Simulation summary

ZrTi3N (Pm-3m), neutral Ti vacancy, 40-atom supercell, referenced to the pure elements by DFT (r2SCAN) (remark: doubtful) -> defect formation enthalpy ΔHf 3.4 eV
tantalum diselenide (Cmce), freestanding sheet, 1L nanosheet by rVV10 -> calculated energy band gap 0.0 eV [observed: bulk TaSe2 (2H, P63/mmc): band gap = 0 eV (a metal, no gap)]
La5Zn2Sn (I4/mcm), Cu atom occupying a Zn lattice site, 1-in-8 replacement by WC (remark: doubtful: it includes the strain energy of another functional's geometry) -> substitution energy 0.4 eV
(001) Ca3Pd2As4 surface (C2/m), 16.1 Å thick film by DFT (r2SCAN) -> surface energy 0.7 J m-2
(001) Zr8Bi surface (I4/mmm), 4.2 Å thick film by DFT (r2SCAN) -> surface energy 1.4 J m-2
(100) Li3UO4 surface (I4/mmm), 4.4 Å thick film by MACE-MPA-0 (machine-learned potential) -> surface energy 0.4 J m-2
(001) ScAu3 surface (Pmmn), 14.9 Å thick film by LDA (VWN) (remark: doubtful: it includes the strain energy of another functional's geometry) -> surface energy 1.4 J m-2
Gd2BiO2 (I4/mmm) by DFT (PBEsol) -> average volume per atom 20 Å³/atom
In4P3Sb (P1), Al atom occupying an In lattice site (site 1 of 8), 1-in-16 replacement by hybrid DFT (HSE06) -> calculated largest Eg near the Fermi energy 0.406 eV, calculated HOMO-LUMO energy gap ΔEHL 0.406 eV
IrGe4 (Ccce) by hybrid DFT (HSE06) -> calculated energy band gap 0.0 eV
PdPtSn2S8 (P-1) by HSE06+D3(BJ) -> calculated energy band gap 1.0 eV
Cu4In3GaO8 (P2/m), Cl substituting for O (site 3 of 4), 1 in 16 by r2SCAN+D4 (remark: doubtful: it includes the strain energy of another functional's geometry) -> substitution energy 3.3 eV
L21 MnCo2Ge, Re atom occupying a Mn lattice site, 1-in-8 replacement by SOGGA (remark: doubtful: the average over energy may be far from the value at the Fermi level itself, and can even change the other way) -> spin polarization P close to the Fermi level 47.69 %
Pu3Al (P4mm) by DFT (PBEsol) -> lattice constant a 4.562 Å, c-axis length 3.756 Å
NaSrLaBr6 (P3), neutral interstitial Na, cell size N_atoms = 27 by DFT (r2SCAN) -> calculated largest Eg near the Fermi energy 4.318 eV, calculated HOMO-LUMO energy gap ΔEHL 0.057 eV
ZrNb2C2 (Immm), (100) surface, 9.7 Å film by r2SCAN+SOC -> work function Φ 3.4 eV